With HSE06, we obtain for the (110) surface of Hf3RuPd2 [P4/mmm] (9.0 Å film) a calculated band gap of 0.00 eV.
Calculations on the (110) surface of HfAlC2 [P4/mmm] (11.3 Å film) with r2SCAN yield a γ_surf of 1.33 J m-2.
Calculations on a Pt atom occupying a Ru lattice site in tetragonal BaGe₂LaRu₂ [P4mm, no. 99] (1 in 8) with AM05 (remark: doubtful: it includes the strain energy of another functional's geometry) yield a substitution energy E_sub of -0.80 eV.
With MACE-MPA-0 (machine-learned potential), we obtain for K2Li3Br5 [C2/m] a lowest zone-center optical phonon frequency (negative if imaginary) of 37.12 cm⁻¹.
With HSE06, we obtain for the (001) surface of NiTa2O6 [P42/mnm] (9.0 Å film) an IP of 8.28 eV.
Calculations on a Ga atom occupying a B lattice site in tetragonal B₂Nb₂Ru [P4/mnc, no. 128] (1 in 16) with HSE06 yield a substitution energy E_sub of 2.18 eV.
With LDA, we obtain for a neutral Ar interstitial in CaGe2P2 [R-3m] (35-atom cell, from the pure elements) (remark: doubtful: it includes the strain energy of another functional's geometry) a defect formation enthalpy ΔHf of 4.61 eV.
With r2SCAN+D3(BJ), we obtain for triclinic AgC₂CuN₂O₂ [P1̄, no. 2] a strong-absorption onset (α = 10 μm⁻¹) of 2.953 eV, an optical reflectance for 589 nm light of 17.19 %, a n at 589 nm of 2.417, an optical constant k at λ = 589 nm of 0.001, a n at 193 nm of 1.294 and an optical constant k at λ = 193 nm of 1.095.
Calculations on a tetragonal Ca₅Mg₄Y(110) slab [P4/mmm, no. 123] (8.2 Å film) with HSE06 (remark: doubtful: it includes the strain energy of another functional's geometry) yield a γ_surf of 0.58 J m-2.
Calculations on a hexagonal KPZn(112̄0) slab [P6₃/mmc, no. 194] (6.1 Å film) with HSE06 yield an electron affinity of 2.55 eV.
With LDA+SOC, we obtain for a (110)-cut slab of AlMoTi₂ (about 14 Å thick, with W for the outermost Ti) a calculated band gap of 0.00 eV.
Calculations on tetragonal Al₂As₄SiZn [I4̄2m, no. 121] with LDA yield a bulk modulus B0 of 77 GPa.
With RS-DDH, we obtain for a C atom occupying a S lattice site (site 1 of 3) in wurtz-stannite AgCd₂GaS₄ (1 in 16) (remark: doubtful) a calculated largest energy gap near the Fermi level of 1.251 eV. Experimentally, undoped AgCd2GaS4 (orthorhombic, Pmn21) has an optical gap of 2.15 eV (300 K).
With r2SCAN, we obtain for an orthorhombic In₂PdSc(001) slab [Cmcm, no. 63] (14.5 Å film) a γ_surf of 1.32 J m-2.
Calculations on a hexagonal AgLa₂Si₃(112̄0) slab [P6̄m2, no. 187] (4.2 Å film) with HSE06 (remark: doubtful: it includes the strain energy of another functional's geometry) yield a γ_surf of 1.05 J m-2.
With rVV10, we obtain for monoclinic HgSTeZn [P2, no. 3] a bulk modulus B0 of 32 GPa.